Calculated properties

According to LAK on r2SCAN geometries, an O atom (bonded to 1 In, 1 Ga and 1 Zn; 3.79 Å from the defect) (the higher in coupling of 2 such) at interstitial H (charge +1; as a hydroxyl; nearest metals Zn at 2.5 Å, Zn at 2.5 Å, Zn at 2.6 Å, In at 2.7 Å and In at 3.2 Å) in amorphous 2:1:3 indium-gallium-zinc oxide (remark: such values missed their lab check; a learned potential made the glass; includes a lasting rearrangement of the glass) has a ¹⁷O C_Q of 4.60 MHz. At the r2SCAN level, Si3Ge (P-4m2) with Be on 6.25% of the Ge sites (7.5×10²⁰ cm⁻³) (ordered alloy, periodic array of neutral dopants, at the undoped r2SCAN lattice, no spin-orbit coupling) (remark: not checked against measurements) shows a ΔE_VBM (doped minus undoped, host cores aligned) of 0.181 eV, a remaining spectral weight at the top of the valence band of 95 %, a percentage contribution of beryllium to the valence band maximum (VBM) of 3.7 %, a doping-induced conduction band edge shift (aligned at the host cores) of 0.118 eV, a band-unfolding weight of the CBM state of 94 % and a Be contribution to the conduction band minimum of 0.7 %. At the G0W0@ωB97X-D3(BJ)//ωB97X-D3(BJ) level, gaseous SnMe3(OPh) (name: trimethyl(phenoxo)tin) (remark: not checked against measurements) shows a negative of the energy of occupied level 2 relative to vacuum, counted from the highest, degenerate levels grouped of 8.9 eV, a negative of the energy of occupied level 3 relative to vacuum, counted from the highest, degenerate levels grouped of 10.3 eV, a negative of the energy of occupied level 4 relative to vacuum, counted from the highest, degenerate levels grouped of 10.5 eV, a negative of the energy of occupied level 5 relative to vacuum, counted from the highest, degenerate levels grouped of 10.8 eV, a negative of the energy of occupied level 6 relative to vacuum, counted from the highest, degenerate levels grouped of 11.4 eV and a negative of the energy of occupied level 7 relative to vacuum, counted from the highest, degenerate levels grouped of 12.3 eV. According to binary-encounter-Bethe (BEB) theory on G0W0 levels//ωB97X-D3(BJ), gaseous GaCl (name: gallium monochloride) (remark: this method missed its lab check) has a maximum of the total ionization cross section σ_ion(E) for electron collisions of 6.95 Å². According to RPBE, a 3-atom Zn cluster on bare NiSi(010) (Pnma setting, b the shortest axis) (lowest form found, including any reaction with the surface) (remark: the same calculation in r2SCAN+rVV10 missed its lab check; may include a change of the surface itself; it reacts with the surface, and a lower structure may well be missing; the thin slab distorts; the surface is metastable, as it has a lower form) has an energy released per atom when isolated adatoms aggregate into the cluster (positive if exothermic) of -0.06 eV, an excess energy per atom relative to the bulk metal of -0.37 eV and a mean adsorption energy per atom relative to free atoms (positive = exothermic) of 1.11 eV. According to r2SCAN-D4/SMD//B3LYP-D4 with 12 explicit outer waters, the aqueous half-reaction [Ru(NH3)4(H2O)2]⁴⁺ + e⁻ ⇌ [Ru(NH3)4(H2O)2]³⁺ (remark: the method's mean absolute error on like measurements is 0.30 V; a species often fell apart among outer waters) has an E°_red (vs. SHE) of 1.48 V. According to HSE06, a NH-decorated O vacancy near the interface of amorphous SiO2 on a β-Ga2O3(-201) substrate (1.0 Å into the β-Ga2O3 from interface 1) (remark: one site in one model; the passivant doesn't stay bonded at the defect) has a net spin magnetic moment in charge state +6 of 0.00 μ_B. According to r2SCAN molecular dynamics, the recoil ejection of HfF5 from the surface of rearranged form of amorphous HfO2 with F, then modified (O replaced by 2 F: 3.3 per nm²) (kick along the outward normal to the group HfF5 as a whole with ligands that it shared with its neighbours, which has 1 Hf-O, 1 Hf-F and 4 F-Hf bonds to the surface and whose Hf lies 2.21 Å below the highest atom, 1.19 nm² cell at 0 K, one trajectory after a recoil of 15.99 eV) (remark: may be off, as the trajectory didn't conserve energy well; a learned potential made the glass) has a local moment μ(HfF5) (within atomic spheres, t = 141.78 fs) of 0.00 μ_B, a local moment μ(HfF5) (within atomic spheres, t = 167.52 fs) of 0.00 μ_B, a local moment μ(HfF5) (within atomic spheres, t = 194.36 fs) of 0.00 μ_B, a local moment μ(HfF5) (within atomic spheres, t = 221.36 fs) of 0.00 μ_B, a local moment μ(HfF5) (within atomic spheres, t = 248.36 fs) of 0.00 μ_B and a local moment μ(HfF5) (within atomic spheres, t = 274.94 fs) of 0.00 μ_B. According to HSE06 ΔSCF on r2SCAN+rVV10 geometries, an N atom (in C4H13N2O3Si; bonded to 2 C and Si; one of 2 alike) of the adsorbed product of the step O-SiH(NMe2)2* + O3 → O-SiH(NMe2)(NMeCH2-OOOH)* (earlier: SiH(NMe2)3 binds at O-H and loses NMe2 as HNMe2) on α-cristobalite SiO2 (101) with silanol number α_OH = 4.9 nm⁻² (single silanols) (coverage 0.61 per nm²) (remark: its lab check passed, but had no case like this; the product may have lower forms) has a N 1s core-level binding energy (CLBE, from the surface's pre-adsorption vacuum level, aligned to one measured peak) of 404.65 eV. At the PBE0-D3(BJ) on r2SCAN+rVV10 geometries level, the reaction Si-O + CH3OH → Si-OCH3 + H-O of one molecule with one Si-O bond in La2Si2O7 with an amorphous structure (at one 1.66 Å bond picked as typical, with the attacked Si bonded to 4 O, and the leaving O to 2 Si at an angle of 118° to the bond) (remark: a learned potential made the glass) shows a theoretical HOMO–LUMO gap at Γ of the initial molecule-free cell of 6.96 eV, a theoretical zone-center band gap of the supercell with the intact molecule next to the reaction site of 6.86 eV, a theoretical transition-state band gap at Γ of 6.74 eV and a theoretical Γ-point band gap of the product supercell of 6.84 eV. According to binary-encounter-Bethe (BEB) theory on Hartree-Fock orbitals with an ωB97M-V threshold, gaseous Cu(NMe2)2 (name: bis(dimethylamido)copper) (remark: not checked against measurements; its ionization threshold is unsure) has an electron-impact total ionization cross section (TICS) at 8 eV of 0.194 Å², an electron-impact total ionization cross section (TICS) at 10 eV of 0.664 Å², an electron-impact total ionization cross section (TICS) at 12 eV of 1.33 Å², an electron-impact total ionization cross section (TICS) at 15 eV of 2.80 Å² and an electron-impact total ionization cross section (TICS) at 20 eV of 6.39 Å². At the r2SCAN level, Be_Ta in a-Ta50Si20N30 (mean over sites) (remark: not checked against measurements; a learned potential made the glass) shows a site-substitution energy against elemental bulk Be and Ta of 1.19 eV. According to rev-vdW-DF2, the sublimation 1/2 Hf2(C6H15NSi)2(NMe2)4(s) → HfC10H27N3Si(g) (C6H15NSi has SMILES CC[Si]([N-2])(CC)CC) (molecular crystal, space group P21/c, 2 formula units per primitive cell, hypothetical packing copied from the Ti analogue) (remark: this method missed its lab check on differences between like compounds; this functional's sublimation energies depend on the pseudopotentials) has a static-lattice sublimation energy of 341.9 kJ mol⁻¹ and a heat of sublimation at 298 K of 339.6 kJ mol⁻¹. According to BEEF-vdW on rev-vdW-DF2 geometries, an ordered monolayer of the phosphonic acid C6H7O3P (R-PO(OH)2 → RPO3H* + H*, R = phenyl, H* on a surface anion) on clean MgO(100) surface (remark: this kind of calculation missed its lab check; at one density or more, protons moved, so the layer isn't quite the equation's product; at one density or more, the molecules pull a cation off the surface, and may etch it) has a packing density with the lowest energy per molecule among 3.25, 3.79 and 4.55 of 3.79 molecules/nm². According to r2SCAN, interstitial Ir diffusion in cubic W (Pm-3n) has a Bader charge of Ir in the lowest-energy configuration of -1.47 e, a magnetic moment of the iridium atom in the minimum-energy configuration of 0 μ_B, a relaxation volume in the lowest-energy state of 23.5 Å³ and a shortest Ir-W distance in the lowest-energy state of 2.35 Å. At the DD-r2SCAN level, the complex formed by a Si monovacancy and vanadium replacing Si in 4H-SiC (on the hexagonal site of Si and the quasi-cubic site of Si, net spin 1 μB at charge -2 and 0 μB at charge -3) (remark: the spin is unsure; may be a broken-symmetry spin state; such values missed their lab check) shows a vertical PL energy, conduction band electron captured by the defect at q = -2 of 0.36 eV, a vertical photoionization energy for electron emission from charge state -3 of 1.11 eV, a vertical emission energy for radiative hole capture at charge state -3 of 2.39 eV and a vertical photoionization energy for hole emission from charge state -2 of 3.14 eV. At the HSE06 level, the oxygen vacancy with added nitrogen near the interface between Si4O5N2 and (001) silicon (0.3 Å into the amorphous Si4O5N2 from interface 1) (remark: one site in one model) shows a net spin magnetic moment in charge state -1 of 0.00 μ_B, a shortest bond length of the N atom, to Si, charge state -1 of 1.616 Å and an IAO charge on the nitrogen atom (q = -1) of -1.18 e. At the r2SCAN+rVV10 level, a C atom (in C3NiO3; bonded to O and Ni; one of 3 alike) of the adsorbed product of the step Ni(CO)4 → Ni(CO)3* + CO* on clean Al(111) (coverage 0.91 per nm²) (remark: the product may have lower forms) shows a C–O bond length of 1.15 Å, a C–Ni bond length of 1.78 Å and a height above the topmost non-hydrogen atom of the adsorbate-free surface of 2.8 Å. According to r2SCAN+rVV10, ZrCl4 on bare WC(0001) (W termination) (coverage 1.14 per nm², intact) (remark: this method missed its lab check; partly dissociated, with a bond stretched by over 18%; at best metastable, as a reacted form is lower in r2SCAN+rVV10) has an adsorption energy (negative if bound) of -2.77 eV. According to RPBE//r2SCAN+rVV10, the removal of one surface atom as RuBr4(g) on initially bare Ru(10-10), after adsorbing 6.5 Br per nm² (0.92 nm² cell) (remark: not checked against measurements; an upper bound; its electronic state is in doubt; r2SCAN+rVV10's magnetism here may be an artefact) has a minimum removal energy over the sites sampled, any ligands coming from the surface of 6.25 eV. At the rev-vdW-DF2 level, the reaction CH3CH2OH* + Cl* → CH3CH2O* + HCl* on Mo(110) precovered with 8.0 Cl per nm² (1.12 nm² cell) (remark: this method missed its lab check on clean surfaces' barriers; the barrier may be too high, as the path starts above the reactants' lowest state; the layer rearranges into a higher form than its reference, and a lower one may exist; it binds differently on the clean surface) shows a TS energy shift, covered minus clean surface, gas-referenced of 1.49 eV. At the transition-state theory on r2SCAN+rVV10 level, the reaction Si-O + NH3 → Si-NH2 + H-O of one molecule with one Si-O bond in Hf2Si2O5N2 with an amorphous structure (at one 1.59 Å bond picked for a low transition state, with the attacked Si bonded to 3 O and 1 N, and the leaving O to 1 Si and 1 Hf at an angle of 132° to the bond) (remark: not checked against measurements; a learned potential made the glass; other bonds change too; the search is unsure in glasses with a metal; the highest of 3 saddles; includes the molecule's move from another atom, where it may react more easily; rough, as the saddle's unstable mode wasn't resolved; no tunnelling or back reaction) shows a log10 rate coefficient (s⁻¹, molecule already at the bond, 400 °C) of -1.7 and a log10 rate coefficient (s⁻¹, molecule already at the bond, 900 °C) of 4.3. According to r2SCAN, a-ZrO2/a-Al2O3 interface with a nearby oxygen vacancy (5.2 Å into the amorphous Al2O3 from interface 1, at a site bonded to 3 Al, Fermi level at the VBM of amorphous ZrO2, against O2 molecules) (remark: one site in one model; not checked against measurements) has an E_f (q = +1) of 5.13 eV and an E_f (q = 0) of 6.88 eV. According to r2SCAN, an O vacancy holding one H (charge 0; as H on metal; the missing O was bonded to 2 In and 1 Zn; nearest metals Zn at 1.9 Å, In at 1.9 Å, In at 2.9 Å, In at 2.9 Å and Ga at 3.2 Å) in amorphous 4:2:3 indium-gallium-zinc oxide (remark: not checked against measurements; a learned potential made the glass; this form is never the stable one in HSE06) has an rms EPR linewidth ΔB_rms (whole pattern, In, Ga and H hyperfine structure) of 281.2 mT, an overall ESR hyperfine broadening from In, Ga and H nuclei (standard deviation σ, single dominant nucleus excluded) of 11.8 mT and a spin participation ratio (as a fraction of a cell of about 170 atoms) of 0.050. At the HSE06 level, the complex formed by Fe at an interstitial site and a substitutional Au atom in Si (in its lowest form at each charge) (remark: the spin is unsure) shows an E_f(strained) − E_f(unstrained) for q = +1 at E_F = E_VBM, hydrostatic ΔV/V_0 = -1.5% of 80 meV, an E_f(strained) − E_f(unstrained) for q = +1 at E_F = E_VBM, hydrostatic ΔV/V_0 = +1.5% of -79 meV, a change in defect formation energy at -2% biaxial strain in the (001) plane, most favorable orientation, charge state +1, Fermi level at the VBM of 55 meV, a change in defect formation energy at +2% biaxial strain in the (001) plane, most favorable orientation, charge state +1, Fermi level at the VBM of -97 meV, a strain-induced shift in formation energy for the lowest-energy defect orientation, uniaxial stress along [110], -1% strain, q = +1, E_F = E_VBM of 32 meV and a strain-induced shift in formation energy for the lowest-energy defect orientation, uniaxial stress along [110], +1% strain, q = +1, E_F = E_VBM of -53 meV. According to r2SCAN, a Ga atom (bonded to 4 O; 3.93 Å from the defect) at an O vacancy with one H 3.3 Å away (charge -1; as H on metal; the missing O was bonded to 2 Ga and 1 Zn; the metals nearest to the vacant site are In at 1.5 Å, Ga at 1.8 Å, Zn at 2.1 Å, In at 3.2 Å and Ga at 3.3 Å) in amorphous 1:2:1 indium-gallium-zinc oxide (remark: such values missed their lab check; a learned potential made the glass; metals trap two of the electrons, and in HSE06 such forms are almost never as stable as charge +1; the sign means little, as η is near 1) has a NQCC C_Q for Ga-71 of -11.7 MHz and a quadrupolar asymmetry parameter η_Q of 0.97. According to DD-r2SCAN, the complex formed by H at an interstitial site and Fe replacing Ga in GaN (net spin 5 μB at charge +1 and 4 μB at charge 0, in a metastable form at charge +1) (remark: the carrier changes its orbital on the way; one vibration describes it poorly; other motions may carry the capture; such barriers missed their lab check, and real ones can be far lower) has a Marcus hole-capture barrier, q = 0 of 0.03 eV. According to r2SCAN+rVV10//rev-vdW-DF2, Al(CH3)3 adsorbed on Al-terminated Al3Ti(110) precovered with 3.6 CH3CH(CH3)O per nm² (1.4 nm² cell) (remark: a rough estimate, and no saddle) has an E_pen through the adlayer (relative to the gas phase) of 0.00 eV. According to LAK with a full core hole on r2SCAN geometries, an O atom (of a hydroxyl; neighbours Zn at 2.01 Å (which has 4 O), Zn at 2.14 Å (4 O), In at 2.49 Å (6 O); H at 0.976 Å; 0.98 Å from the defect) at interstitial H (charge +1; as a hydroxyl; nearest metals Zn at 2.4 Å, Zn at 2.4 Å, Zn at 2.6 Å, Zn at 2.6 Å and In at 2.7 Å) in amorphous indium-zinc oxide (1:5 In:Zn) (1 eV broadening, energy scale calibrated to ZnO's measured peak) (remark: such values missed their lab check; a learned potential made the glass) has a rising-edge energy at 0.25 Mb in the O K-edge absorption spectrum of 533.58 eV, a centroid energy of the O K-edge absorption spectrum between 528 and 548 eV of 538.76 eV, a position of the 1st of 2 absorption peaks at the O K edge of 535.6 eV and an energy of the 2nd of 2 peaks in the O K-edge XANES of 544.9 eV. At the HSE06 on r2SCAN geometries level, a Ga atom (bonded to 4 O; 3.54 Å from the defect) at interstitial H (charge -1; as H on metal; nearest metals Zn at 1.7 Å, Zn at 1.7 Å, Ga at 2.6 Å, Ga at 3.0 Å and Zn at 3.4 Å) in amorphous gallium-zinc oxide (1:1 Ga:Zn) (remark: such values missed their lab check; a learned potential made the glass; the structure isn't a minimum in HSE06; usually not the lowest form at this charge) shows a NQCC C_Q for Ga-71 of 17.1 MHz. At the transition-state theory on ωB97M(2)//PBE0-D3(BJ) level, the gas-phase reaction GaMe2(iPr) → GaHMe2 + propene (remark: not checked against measurements) shows a log10 k_uni (s⁻¹) in the high-pressure limit at 300 °C of -1.1 and a log10 k_uni (s⁻¹) in the high-pressure limit at 400 °C of 1.0. At the r2SCAN level, an O atom (bonded to 2 In and 2 Zn; 2.84 Å from the defect) at an O vacancy (charge 0; the missing O was bonded to 2 In and 2 Zn; nearest metals In at 1.5 Å, Zn at 1.9 Å, Zn at 2.4 Å, In at 2.5 Å and Zn at 2.9 Å) in amorphous In-Zn oxide (In:Zn = 1:2) (remark: not checked against measurements; a learned potential made the glass; includes a lasting rearrangement of the glass; with the core hole its sign may differ) shows an initial-state O 1s core-level shift (CLS) from the mean O binding energy in the defect-free film of 0.14 eV and a change in the atom's initial-state O 1s binding energy on introducing the defect of 0.28 eV.